Calculated properties

Task: estimate the rev-vdW-DF2//r2SCAN+rVV10 result for the reaction O-In(acac)2* + H2O → O-In(OH)(acac)* + Hacac (co-reactant's ligand exchange; following O-H* + In(acac)3 → O-In(acac)2* + Hacac; the grafted In is bonded to one O and one OH of the surface) on α-cristobalite SiO2(101) with 4.9 single silanols per nm² (1.63 nm² cell) (remark: not checked against measurements).
Answer: initial-state adsorption energy ΔE_ads (negative if energetically favourable) -0.86 eV, E_rxn (non-interacting reactants to non-interacting products) 1.25 eV, ΔE from infinitely separated reactants to infinitely separated products for the best of the sites tested 0.82 eV, relative energy of the adsorbed product state before desorption (separated reactants = 0) 0.08 eV and ΔE_des (gaseous product) 1.17 eV